1. NiIr2S4 (Fd-3m): r²SCAN density of states at the Fermi energy 0.44 per eV per atom